1. fluorinated wurtzite ZnO(10$\bar{1}$0) with 11.9 F per nm², Mo atom (bonded to 6 F, and to O of the surface) of intact adsorbed MoF6, θ = 0.75 nm⁻²: PBEsol ΔSCF on r2SCAN+rVV10 geometries (remark: its lab check passed, but had no case like this; the surface is metastable, as it has a lower form; partly dissociated, with a bond stretched by over 18%; its calibration, in a metal, may not carry over; at best metastable, as a reacted form is lower; a bond of the surface opens; less sure, as electrons probably drifted into a level that the hole pulls down; functionals disagree widely; less sure for a transition metal in a compound) Mo 3d5/2 BE (vs. E$_{vac}$ of the adsorbate-free surface, one-point calibration to experiment) 240.30 eV
2. clean Pt(111), Mo atom (in F5Mo; bonded to 5 F, and to Pt of the surface) of the adsorbed product of the step MoF6 → MoF5* + F*, θ = 0.94 nm⁻²: PBEsol ΔSCF on r2SCAN+rVV10 geometries (remark: its lab check passed, but had no case like this; the program warned about the relaxation's electronic state; its calibration, in a metal, may not carry over; the product may have lower forms; less sure for a transition metal in a compound) E$_{B}$(Mo 3d5/2) (E$_{F}$ = 0, calibrated to one experimental line) 230.99 eV